Within r²SCAN, In-doped polar orthorhombic HfO₂ (Pca2₁) with In on 6.25% of cation sites and charge-compensating vacancies on 1.56% of O sites (σ = 0, Hf₃₀In₂O₆₃ SQS (one configuration), monodomain, direction 1 = longest axis, direction 3 = +P defined from the fluorite structure) (remark: not checked against measurements) is found to have a piezoelectric constant d33 of -1.3 pm/V, a piezoelectric constant d31 of -3.4 pm/V, a piezoelectric constant d32 of -1.4 pm/V, a piezoelectric constant d15 of -2.3 pm/V, a piezoelectric constant d24 of 6.6 pm/V and a piezoelectric constant d33,f of a clamped film (along c) of -2.67 pm/V. The reaction N-H* + Hf(NMe2)4 → N-Hf(NMe2)3* + HNMe2 (Hf(NMe2)4 = tetrakis(dimethylamido)hafnium) on amorphous Si₃N₄ film surface with NH₂ and NH site densities of 4.3 and 4.3 nm⁻², respectively (surface cell area 1.16 nm², p = 10 Pa) was studied in transition-state theory on optB88-vdW//r2SCAN+rVV10 (remark: r2SCAN+rVV10 missed its lab check on sticking probabilities; crowded by its periodic images; includes a surface proton's move; its edge-sharing tetrahedra may be unusually reactive; one patch of a glass that a learned potential made; the adsorbed molecule has a nearly broken bond; the slab has a lower form), where its log10 of the net rate per site in s⁻¹, ignoring competing reactions (150 °C) equals 3.8, its log10 of the net rate per site in s⁻¹, ignoring competing reactions (250 °C) equals 2.1, its log10 of the net rate per site in s⁻¹, ignoring competing reactions (350 °C) equals 0.8 and its log10 of the net rate per site in s⁻¹, ignoring competing reactions (450 °C) equals -0.2. Within r2SCAN+rVV10, lone Ca atom on a substrate-free pristine 1T-PtS₂ single layer (remark: this method missed its lab check) is found to have a binding energy (at its deepest site, against the free atom, positive if bound) of 3.28 eV, an energy relative to the free atom (at the transition state for passing through) of 0.11 eV, an energy relative to bulk Ca (at its deepest site) of -1.05 eV and an energy relative to bulk Ca (at the transition state for passing through) of 2.35 eV. the elementary step SiCl₂N(C(CH₃)(NCH₃))(CH₃)* → SiCl₂* + Me-amd* on NiSi(111) with mixed Ni/Si termination (Me-amd: N,N'-dimethylacetamidinate) was studied in r2SCAN+rVV10//rev-vdW-DF2 (remark: not checked against measurements), where its reaction energy (each species adsorbed separately) equals -0.22 eV. A C atom (in C8H13Pt; bonded to H and 2 C, and to 2 W of the surface; one of 2 alike) of reacted Pt(MeCp)Me3 (split into C8H13Pt (on W) and CH3 (on W)) on bare W(110) (coverage 0.88 per nm²) was studied in r2SCAN ΔSCF on r2SCAN+rVV10 geometries (remark: its lab check passed, but had no case like this; other products may be lower), where its core-level C 1s binding energy (from the Fermi level, calibrated to one measured line) equals 284.30 eV. bulk InP (F-43m) in which 3.7% of the indium sites are occupied by carbon (impurity density 7.3×10²⁰ cm⁻³) (periodic array of neutral dopants, at the undoped r2SCAN+rVV10 lattice, site symmetry 3m, no spin-orbit coupling) was studied in TASK on r2SCAN geometries (remark: not checked against measurements; another form is close in energy, and other methods may prefer it), where its shift of the valence band edge on doping (aligned at the host's cores) equals 0.047 eV, its spectral weight kept by the valence band edge equals 78 %, its share of the valence band edge on C equals 2.5 % and its spin splitting of the valence band edge (minority minus majority) equals -0.111 eV. Ba-doped polar orthorhombic ZrO₂ (Pca2₁) with Ba on 9.38% of cation sites and charge-compensating vacancies on 4.69% of O sites (zero stress, one Zr₂₉Ba₃O₆₁ special quasirandom structure (SQS)) was studied in r2SCAN+rVV10 (remark: the polar phase is strongly distorted), where its density equals 5.957 g/cm³ and its effective polar phonon frequency equals 270 cm-1. SiH2(NEt2)2 adsorbed on chlorinated monoclinic HfO2(-111), with 2.3 terminal Cl and 6.9 bridging Cl per nm² (molecularly adsorbed at 0.57 per nm²) was studied in RPBE-D3//r2SCAN+rVV10 (remark: not checked against measurements), where its adsorption energy (negative if bound) equals -0.66 eV. Cr_Ga in indium gallium zinc oxide (InGaZnO₄) in No. 10 (Ga and Zn ordered in rows, charge 0, spin 3/2, about Cs symmetry, nucleus: Ga with 5 O at 1.86 to 2.20 Å, 3.36 Å from the atom with the most spin, mean of 2 alike) was studied in DD-PBE0 on HSE06 geometries (remark: the isotropic part lacks core polarization), where its isotropic ⁶⁹Ga hyperfine coupling a equals 24.5 MHz and its axial ⁶⁹Ga hyperfine coupling b (A∥ = a + 2b) equals 0.95 MHz. Within HISS, interstitial H near the interface of Al2O3 on GaN(0001) (5.1 Å into the amorphous Al2O3 from interface 1, the Ga face, (0001), of GaN against Al2O3, bonded to 1 O at charge +1, bonded to 1 Al at charge -1, Fermi level at the VBM of GaN, against H2 molecules) (remark: one site in one model; includes a wider rearrangement of the stack; not checked against measurements) is found to have a formation energy (charge +1) of -3.27 eV. Within harmonic transition-state theory on optB88-vdW//rev-vdW-DF2, the dissociation of adsorbed Co(CH₂CHCH₂) into adsorbed Co and adsorbed CH₂CHCH₂ on the mixed Al/Co-terminated CoAl(110) surface (remark: the same calculation in rev-vdW-DF2 missed its lab check on barriers; the program warned about an electronic state; the saddle has no imaginary mode on a rigid slab) is found to have a log10 of the forward rate constant in s⁻¹ (200 °C) of 4.4, a log10 of the forward rate constant in s⁻¹ (300 °C) of 5.7, a log10 of the forward rate constant in s⁻¹ (400 °C) of 6.6 and a log10 of the backward rate constant in s⁻¹ (300 °C, per site at unit coverages) of 6.5. the Al adatom on Al/Mo-terminated A15 Mo3Al(211) (ideal cut, lowest-energy termination) was studied in RPBE (remark: the same calculation in r2SCAN missed its lab check on pure metals' adatoms; this ideal face wouldn't be stable in equilibrium), where its migration barrier (along [01-1]) equals 1.33 eV, its migration barrier (across [01-1]) equals 1.11 eV and its migration barrier counted from the lowest metastable state on its path (across [01-1]) equals 0.90 eV. Within PBEsol (partly with r2SCAN force constants) + T-matrix and Boltzmann transport, Siᵢ in carbon (C) in No. 227 (neutral defect with 2 unpaired electrons, concentration 1 × 10²⁰ cm⁻³, T = 300 K, RTA) (remark: the same calculation in r2SCAN missed its lab check; leaves out scattering by the defect's spin or reorientation; from a small supercell, whose images affect the defect strongly) is found to have a phonon frequency (below which 50% of the heat is carried) of 4.8 THz and a phonon mean free path (below which 50% of the heat is carried) of 2000 nm. the reaction SiBrI2* → SiI2* + Br* on Si-terminated TaSi2(10-12) was studied in optB88-vdW//rev-vdW-DF2 (remark: the same calculation in rev-vdW-DF2 missed its lab check), where its activation barrier from the adsorbed reactant equals 0.25 eV. gaseous Zr(MeCp)2Me(OMe)⁻ (doublet, anion of: methoxo(methyl)bis(methylcyclopentadienyl)zirconium) was studied in ωB97X-D3(BJ) (remark: the ion is at best metastable), where its zero-point energy equals 8.140 eV. Within r2SCAN+rVV10//rev-vdW-DF2, anti-NiAs-type rhodium monoboride (remark: not checked against measurements) is found to have a formation energy of -0.43 eV per atom. Ta(NH₂)Br* → Ta(NH₂)* + Br* on the N-terminated ε-TaN(101̄1) surface was studied in harmonic transition-state theory on RPBE//rev-vdW-DF2, where its log10 of the forward rate constant in s⁻¹ (200 °C) equals 6.3, its log10 of the forward rate constant in s⁻¹ (300 °C) equals 7.5, its log10 of the forward rate constant in s⁻¹ (400 °C) equals 8.4 and its log10 of the backward rate constant in s⁻¹ (300 °C, per site at unit coverages) equals 10.9. the aqueous cleavage of the B-O bond of [B(OH)F2-OSiH3]⁻ (a cluster model of borosilicate glass) by water (3 further explicit waters, in pure water, an alternative to the lowest path found, dissociative path) was studied in ωB97M-V/C-PCM//B3LYP-D4 (remark: this method missed its lab check; rough, as a constrained structure stands in for a saddle), where its Gibbs energy barrier at 25 °C (largest rise from the reactants or any minimum reached first) equals 109.8 kJ/mol. Sb_Be in wurtzite beryllium monoxide (under the most favourable growth conditions for the dopant, Δμ_Sb = 0 eV and Δμ_Be = -3.61 eV relative to the elemental phases) was studied in r2SCAN with HSE06 band edges (remark: not converged with the cell's size; an unsure finite-size correction; not checked against measurements), where its formation energy with Fermi level at valence band top (charge +3) equals -3.19 eV, its formation energy with Fermi level at valence band top (charge +2) equals -0.36 eV, its formation energy with Fermi level at valence band top (charge -3) equals 31.13 eV, its formation energy with Fermi level at valence band top (charge -4) equals 40.11 eV and its formation energy with Fermi level at valence band top (charge -5) equals 49.30 eV. Within r2SCAN+rVV10, one He atom in hydrogenated amorphous carbon with 36 atomic percent hydrogen (simulated as C₉₆H₅₄) (at rest in the lowest-energy site of one cell, centered 2.92 Å from the nearest atom of the pristine glass, shortest contact He–H 2.92 Å) (remark: the glass is a bond-switching model) is found to have a Bader charge of He of -0.01 e, a largest displacement of an atom of the glass of 0.01 Å and a strain energy of the glass of 0.00 eV. Within r2SCAN + Boltzmann transport, khatyrkite (copper dialuminide) (remark: this method missed its lab check) is found to have a phonon-limited resistivity at 673 K (along a) of 13.4 μΩ cm, a phonon-limited resistivity at 673 K (along c) of 12.8 μΩ cm and a phonon-limited resistivity at 673 K (averaged over directions) of 13.2 μΩ cm. The ligand transfer F* + SiCl(CH3)3 → Cl* + SiF(CH3)3, which hands Cl to a top La atom (originally bonded to 9 F) on LaF3(0001) (1.33 nm² cell) was studied in HSE06-D3(BJ)//r2SCAN+rVV10 (remark: not checked against measurements; includes a rearrangement after desorption), where its desorption energy of the gaseous product equals -0.20 eV. AuInY in No. 189 (r²SCAN geometry) was studied in r2SCAN + spin-orbit coupling, where its product ρλ of resistivity and mean free path (constant mean free path, along a) equals 81.0 ×10⁻¹⁶ Ω m², its product ρλ of resistivity and mean free path (constant mean free path, along c) equals 10.9 ×10⁻¹⁶ Ω m² and its product ρλ of resistivity and mean free path (constant mean free path, from the conductivity's mean over directions) equals 25.7 ×10⁻¹⁶ Ω m². Within HISS, an O vacancy with added N near the interface of amorphous HfO2 on amorphous In2O3 (1.3 Å into the amorphous In2O3 from interface 1) (remark: one site in one model; a nearby site is lower; a lower state of another sort isn't counted; a lower structure may be missing; includes a wider rearrangement of the stack; an unsure charge correction; not checked against measurements) is found to have a passivation reaction energy (negative if exothermic) exchanging atoms with N2 molecules (Fermi level at mid-gap of amorphous In2O3) of -0.61 eV and a passivation reaction energy (negative if exothermic) from NH3, releasing 3/2 H2 (Fermi level at mid-gap of amorphous In2O3) of 0.62 eV. Zn substituting for Al at the Σ5 (310)[001] symmetric tilt grain boundary in CsCl-type RuAl (substituting for Al 2.0 Å from the boundary plane, one solute atom per 0.84 nm²) was studied in r²SCAN (remark: not checked against measurements), where its segregation energy from a substitutional site in bulk RuAl (negative if bound) equals -0.57 eV. Within r²SCAN, a Si dangling bond (backed by three Si) near the interface of HfO2 on Si(001) (0.6 Å into the Si from interface 1, the upper (001) face of Si against HfO2, total charge +1, reaction: among the atoms of Si-H + H on an anion, a step that breaks Si-H and O-H and forms Si-H and O-H) (remark: one path at one site in one model; the end is hardly a minimum; the reactants have a lower arrangement; the end differs between HSE06 and r2SCAN; the same calculation in HSE06 missed its lab check) is found to have a reaction energy (final less initial state) of 1.31 eV. vanadium on B's site in free-standing monolayer h-BN was studied in rev-vdW-DF2, where its most stable charge with Fermi level in mid gap equals 0.00 e. Within transition-state theory on HSE06-D3(BJ)//r2SCAN+rVV10, the reaction O-H* + Mo(PhEt)2 → O-Mo(PhEt)(PhEt·H)* (Mo(PhEt)2 = bis(ethylbenzene)molybdenum) at a full inhibitor layer of bis(dimethylamino)dimethylsilane (bound by SiMe2(NMe2)2 + H* → SiC4H12N* + C2H7N; 1.8 per nm²) on a-Al₂O₃ with a surface OH coverage of 7.2 per nm² (surface cell area 1.11 nm², p = 10 Pa) (remark: not checked against measurements; a spectator ligand has slipped on or left its metal; an unconfirmed saddle; crowded by its periodic images; one patch of a glass that a learned potential made; the slab has a lower form; with estimated vibrations) is found to have a log10 of the rate constant of the reaction from the adsorbed state in s⁻¹ (250 °C) of -19.4. A Zn atom (neighbours O at 1.93, 1.94, 1.96 and 2.03 Å; nearest metal Zn at 2.91 Å; 4.52 Å from the defect) at interstitial H (charge 0; as H on metal; nearest metals Zn at 1.7 Å, In at 2.3 Å, In at 2.5 Å, In at 3.1 Å and Zn at 3.2 Å) in amorphous In-Ga-Zn oxide (In:Ga:Zn = 5:1:6) was studied in LAK on r2SCAN geometries (remark: a learned potential made the glass; the structure isn't a minimum in HSE06; the isotropic part lacks core polarization; this form is never the stable one in HSE06), where its isotropic ⁶⁷Zn hyperfine coupling equals -3.7 MHz, its principal ⁶⁷Zn hyperfine value (smallest in size) equals -2.3 MHz, its principal ⁶⁷Zn hyperfine value (middle in size) equals -3.3 MHz and its principal ⁶⁷Zn hyperfine value (largest in size) equals -5.5 MHz. Within transition-state theory on optB88-vdW//r2SCAN+rVV10, the reaction Ge-H* + SiH4 → Ge-SiH3* + H2 on H-terminated Ge(100)-(2×1), one H per surface dimer atom (surface cell area 1.28 nm², p = 10 Pa) (remark: r2SCAN+rVV10 missed its lab check on sticking probabilities; other bonds change too) is found to have a log10 of the net rate per site in s⁻¹, ignoring competing reactions (150 °C) of -13.9, a log10 of the net rate per site in s⁻¹, ignoring competing reactions (250 °C) of -10.8, a log10 of the net rate per site in s⁻¹, ignoring competing reactions (350 °C) of -8.7 and a log10 of the net rate per site in s⁻¹, ignoring competing reactions (450 °C) of -7.1. Within rev-vdW-DF2 on r2SCAN+rVV10 geometries, one triplet O2 molecule in carbon-bridged OSG (SiCOH) with bridging CH₂:O = 1:3 (model Si₃₂C₁₆O₄₈H₃₂) (at the bottleneck of one simulation cell, in a ring of 7 Si and 7 O, centered 2.43 Å from the nearest atom of the unperturbed glass, shortest O–O contact 2.67 Å) (remark: not checked against measurements; the glass is a bond-switching model; the search can miss sites where the gas takes an electron or reacts) is found to have a barrier to permeation (highest point of the easiest path through the glass, relative to the free gas) of 0.35 eV and a barrier to diffusion (highest point of the easiest path through the glass, relative to the lowest site) of 0.54 eV. Within ωB97M-V//ωB97X-D3(BJ), the gas-phase dissociation Ru(dmpd)2⁻ (rearranged) → Ru(dmpd)⁻ + dmpd (dmpd: 2,4-dimethylpentadienyl) (remark: not checked against measurements; the ion is at best metastable) is found to have a dissociation energy at 0 K of 4.00 eV.